Simulation summary

Compound; Symmetry; Functional; Calculated bandgap energy [eV]
AlGaInP3; #156; HSE06@PBE; 1.78